Calculated properties

We ran DFT-HSE06 on Al3AsGaN3 (space group R3m) and found that its density of states within about 0.2 eV of the Fermi level is 0.115 states/eV per atom.

When Be4CdMgTe6 (space group P3m1) is calculated with HSEsol, the calculated band gap is 2.04 eV.